{"formula": "Al at the Σ3 (111)[1-10] symmetric tilt grain boundary (coherent twin) in fcc Rh", "case": "substituting for Rh, 3.2 solute atoms per nm²", "xc": "r²SCAN", "d_min(Al-Rh) [Å]": 2.66, "net Bader charge of the Al solute atom [e]": 2.11, "dilation normal to the GB plane relative to the clean GB [Å]": 0.00}